Calculated properties

* rock salt AlN with Li on 8.33% of the cation sites and P on 8.33% of the cation sites, stress-free, one quasi-random Al40Li4P4N48 cell: GGA-PBEsol (remark: the same calculation in r2SCAN+rVV10 missed its lab check) energy referenced to the wurtzite polymorph 127.6 meV per formula unit
* bare Ir(111), Si atom (in C8H20N2Si; bonded to 2 N, and to 2 Ir of the surface) of reacted SiH2(NHtBu)2 (split into C8H20N2Si (on Ir) and 2 × H (on Ir)), coverage 0.63 per nm²: r²SCAN ΔSCF on r²SCAN+rVV10 geometries (remark: not checked against measurements; other products may be lower) core-level Si 2p3/2 binding-energy shift (relative to Si bonded to 2 H and 2 N in gaseous SiH2(NHtBu)2, after adding the adsorbate-free surface's work function) -0.80 eV, initial-state part of the Si 2p3/2 shift (relative to Si bonded to 2 H and 2 N in gaseous SiH2(NHtBu)2, after adding the adsorbate-free surface's work function) 2.26 eV, final-state (screening) part of the Si 2p3/2 shift (relative to Si bonded to 2 H and 2 N in gaseous SiH2(NHtBu)2, after adding the adsorbate-free surface's work function) -3.06 eV
* ZrO₂:Al (monoclinic P21/c, 6.25 cat.% Al, compensating V_O at 1.56% of O sites, dopants sequentially filling adjacent cation planes ⊥ polar-phase c axis), stress-free, Zr30Al2O63 cell: GGA-PBEsol (remark: not checked against measurements) mean electronic dielectric constant 5.16
* amorphous In-Ga-Zn oxide (In:Ga:Zn = 2:1:3), O atom (of a hydroxyl; neighbours In at 2.15 Å (which has 6 O), In at 2.17 Å (5 O), In at 2.40 Å (6 O); H at 0.994 Å; 0.99 Å from the defect) at interstitial H (charge +1; as a hydroxyl; nearest metals In at 2.6 Å, Ga at 2.6 Å, In at 2.7 Å, In at 3.1 Å and In at 3.2 Å): r²SCAN ΔSCF (remark: a learned potential made the glass; includes a lasting rearrangement of the glass; without the cell's charged background, about 0.2 eV higher per unit of positive charge) O 1s chemical shift in binding energy, referenced to the average of all O sites in the defect-free film 1.24 eV
* TaN(0001) (θ phase), NH-terminated with every next-layer N site filled by NH, reaction N-H* + Ta(NtBu)(NEtMe)3 → N-Ta(NtBu)(NEtMe)2* + HNEtMe (first ligand exchange), 0.89 nm² cell: r²SCAN+rVV10 (remark: crowded by its periodic images; its electronic state is in doubt) TS distance between the H and N atoms that become bonded 1.40 Å, TS distance between the Ta and N atoms that become bonded 2.26 Å, TS bond length of the N–H bond that is cleaved 1.17 Å, TS bond length of the Ta–N bond that is cleaved 2.27 Å, lower bound on the imaginary mode frequency at the first-order saddle point 251 1/cm
* an adatom of Al on free-standing monolayer antimonene (buckled honeycomb): rev-vdW-DF2 (remark: depends on the cell's size; its spin or shape changed in this method; not checked against measurements) E_form (neutral, fcc Al reference) 1.22 eV
* splitting of surface-bound NbBr₅ into adsorbed NbBr₄ and one bromine adatom on the silicon-terminated (101̄2) face of NbSi₂ precovered with 7.8 chlorine atoms per square nanometer, 1.53 nm² cell: RPBE//rev-vdW-DF2 (remark: the layer has a lower arrangement that the search missed; the surface itself rearranges; the layer rearranges into a higher form than its reference, and a lower one may exist; any barrier to entering the layer is left out) saddle-point energy with respect to the gaseous reactant 1.84 eV
* bare Ru(0001) substrate, ordered monolayer of the carboxylic acid C12H25NO2 (R-COOH → RCOO* + ½ H2, R = 11-aminoundecyl), 4.54 molecules per nm², 2 per cell: r²SCAN+rVV10 on rev-vdW-DF2 geometries (remark: this kind of calculation missed its lab check; such changes were mostly too negative) coating-induced work function change -2.48 eV
* monoclinic HfO2 (space group P21/c), S on O's site next to a vacancy of O, on the O site with 3 Hf neighbours at a mean 2.08 Å and the O site with 3 Hf neighbours at a mean 2.08 Å, net spin 0 μB at charge 0 and 1 μB at charge -1, in a metastable form at charge 0: HSE (remark: one charge is never the lowest (negative U)) total mass-weighted distortion ΔQ (0/-1) 2.85 amu^½ Å, peak atomic displacement for the 0/-1 charge-state pair 0.16 Å
* Ga in place of one Ni atom 1.6 Å below the Ni/Si-terminated NiSi(010) surface, axes b < a < c: rev-vdW-DF2 (remark: metastable, as a structure with a displaced host atom lies lower) perpendicular height of gallium measured from the outermost atoms of the clean surface -1.29 Å, off-center displacement of Ga 0.36 Å, closest gallium–nickel contact distance 2.47 Å, closest gallium–silicon contact distance 2.48 Å, Ga Bader charge 0.17 e, maximal displacement magnitude among host atoms 0.50 Å
* gallium dangling bond back-bonded to three As atoms with an Cl atom added, near the interface of Al₂O₃ on In₀.₅Ga₀.₅As(110), 1.1 Å into the In0.5Ga0.5As from interface 1, the upper (110) face of In0.5Ga0.5As against Al2O3: HSE (remark: one site in one model; the passivant also bonds to other atoms) integrated spin density in charge state 0 0.00 Bohr magnetons, closest-neighbor bond length of the Cl atom, to Ga, charge state 0 2.379 Å, intrinsic atomic orbital (IAO) partial charge of Cl in charge state 0 -0.23 e
* InAs (F-43m) with F on 3.12% of the As sites (5.6×10²⁰ cm⁻³), periodic array of neutral dopants, at the undoped r2SCAN+rVV10 lattice, site symmetry mm2, no spin-orbit coupling: TASK on r²SCAN geometries (remark: not checked against measurements) conduction-band velocity normalised to the undoped value, after correction for supercell folding, at the energy to which one electron per dopant would fill the band 0.90, conduction-band spectral weight after unfolding, at the energy one electron per impurity atom would reach 75 %, projection of the conduction band onto F atoms at the Fermi energy for one electron per dopant atom 0.2 %, replaced-atom character of the undoped conduction band at the energy corresponding to a filling of one electron per dopant 1.2 %
* AlF₃, Al primary knock-on atom (PKA), α-AlF3 structure, bonded to 6 F, 176-atom cell at 0 K, kicked about 3° off [10-10], 40° from pointing at a bonded neighbour, on a line that passes 1.1 Å from the F atom 1.4 Å ahead: r²SCAN molecular dynamics (remark: not checked against measurements; a lower window of damage may have been missed; there may be one vacancy fewer) displacement threshold T_d for generating any Frenkel pair 77.5 eV
* adlayer of C₂H₅ on the Al-terminated (110) surface of D0₂₃-type ZrAl₃, 1.47 nm² cell: optB88-vdW//rev-vdW-DF2 (remark: not checked against measurements) E_f per adsorbate at 0.7 nm⁻² (average, referenced to CH₄(g) and H₂(g)) 0.89 eV, E_f per adsorbate at 2.0 nm⁻² (average, referenced to CH₄(g) and H₂(g)) 0.85 eV, E_f per adsorbate at 4.1 nm⁻² (average, referenced to CH₄(g) and H₂(g)) 0.89 eV, E_f per adsorbate at 4.8 nm⁻² (average, referenced to CH₄(g) and H₂(g)) 0.91 eV, E_f per adsorbate at 5.4 nm⁻² (average, referenced to CH₄(g) and H₂(g)) 0.98 eV, E_f per adsorbate at 6.1 nm⁻² (average, referenced to CH₄(g) and H₂(g)) 1.06 eV
* first transition state in the aqueous cleavage of the Si-Si bond of Si(SiH3)2F-SiH3 (a cluster model of silicon) by water (helped by NH3), 3 further explicit waters, etchant at 1 mol/L, associative path; at this point: Si-O forms and H transfer: B3LYP-D4/C-PCM silicon–silicon separation along the bond to the leaving group 2.351 Å, magnitude of the imaginary wavenumber 739 1/cm, r(Si–O, forming) 2.011 Å, angle between the forming bond and the leaving-group bond 91 °
* gas-phase ion-pair formation e⁻ + GaCpCl2 → GaCpCl⁺ + Cl⁻ + e⁻: CCSD(T)//ωB97X-D3(BJ) (remark: not checked against measurements) thermochemical threshold E_th(0 K) 7.11 eV
* diamond (C), migration of the Ru interstitial, path: the lowest for long-range travel, charge 0: GGA-PBEsol (remark: a change of spin could lower the barrier; a rival form or path lies close; the same calculation in r2SCAN missed its lab check) activation volume for migration (positive when the barrier increases with pressure) 0.8 Å^3, strain derivative of the migration barrier for biaxial strain in the (001) plane (tensile positive), minimum over orientations -342 meV/%, highest slope of migration energy vs. tensile biaxial strain in the (001) plane among hop orientations 174 meV/%, lowest (signed) strain coefficient of the migration energy among orientations, under uniaxial tension along [110] -201 meV/%, (∂E_m/∂ε)_max over orientations, uniaxial stress along [110], tension positive 164 meV/%
* ferroelectric NbLiO₃ (space group No. 161), Gd_Li: HSE ZPL for capture of a valence-band hole (initial charge state +1) 4.51 eV, relaxation energy for hole capture in charge state +1 0.51 eV, mean phonon energy of the q → q + 1 hole-capture transition with q = +1 55 meV, lower bound on the Huang–Rhys factor S for hole capture in charge state +1 9.3, ΔE_b (classical, nonradiative hole capture, q = +1) 7.76 eV, luminescence band maximum for radiative capture of a hole by the defect with charge +1 3.99 eV
* AlN(0001), with three F for every four top Al atoms, surface Al atom (bonded to 3 N and F; 1.8 Å below the adsorbate-free surface's top heavy atom; one of 2 alike) beside intact adsorbed MeOH, coverage 1.00 per nm²: r²SCAN ΔSCF on r²SCAN+rVV10 geometries (remark: its lab check passed, but had no case like this; the slab has an unscreened polarization field; the slab's own field lowers the top's lines by roughly 0.55 eV against the substrate's; its calibration, in a metal, may not carry over; a bond of the surface opens) Al 2p3/2 binding energy (referenced to the vacuum level of the adsorbate-free surface, calibrated to one measured line) 81.05 eV
* hexagonal La₂O₃(0001) hydroxylated to 10.0 OH groups/nm², C atom (in C6H19N3OTa; bonded to 3 H and N; one of 6 alike) of the adsorbed product of the step O-Ta(NMe2)4* + H2O → O-Ta(NMe2)3(OH)* + HNMe2 (earlier: Ta(NMe2)5 binds at O-H and loses NMe2 as HNMe2), coverage 0.83 per nm²: r²SCAN ΔSCF on r²SCAN+rVV10 geometries (remark: its lab check passed, but had no case like this; one of several forms of this termination; the surface is metastable, as it has a lower form; the product may have lower forms; a little less sure, as it converged slowly) C 1s binding energy (referenced to the vacuum level of the adsorbate-free surface, calibrated to one measured line) 289.20 eV
* β-Ga2O3 (space group C2/m), S on O's site next to interstitial H, on the O site with 3 Ga neighbours at a mean 1.91 Å, net spin 1 μB at charge +2 and 0 μB at charge +1: HSE (remark: one charge is never the lowest (negative U); the pair isn't bound at some charges; such barriers missed their lab check, and real ones can be far lower) Marcus electron-capture barrier, q = +2 1.38 eV
* bare Pd(111), ordered monolayer of the thiol C6H6S (R-SH → RS* + ½ H2, R = phenyl): BEEF-vdW on rev-vdW-DF2 geometries (remark: this kind of calculation missed its lab check; r2SCAN+rVV10's magnetism here may be an artefact) most stable coverage by energy per molecule (among 3.81, 4.36 and 5.09) 3.81 molecules/nm²
* amorphous multicomponent oxide with In, Ga and Zn cations in a mole ratio of 2:1:2, Zn atom (bonded to 4 O; 2.60 Å from the defect) at an O vacancy (charge 0; the missing O was bonded to 1 Ga and 3 Zn; nearest metals Zn at 1.2 Å, Ga at 1.9 Å, Zn at 2.3 Å, Zn at 2.6 Å and Zn at 3.6 Å): r²SCAN (remark: not checked against measurements; a learned potential made the glass; with the core hole its sign may differ) initial-state ΔBE(Zn 1s) vs. the Zn mean in the defect-free film 0.66 eV, initial-state zinc 1s core-electron binding energy minus that of the same atom without the defect 0.48 eV
* ZrHfO₄ (space group No. 7), W_Hf–Si_Hf pair, polar orthorhombic phase, Hf and Zr in alternate (001) planes, charge +1, spin 1/2, about C1 symmetry, nucleus: Zr with 7 O at 2.05 to 2.26 Å, 3.38 Å from the atom with the most spin: HSE (remark: not checked against measurements) ⁹¹Zr quadrupole coupling constant C_Q -21.0 MHz, asymmetry parameter of the electric-field-gradient (EFG) tensor 0.86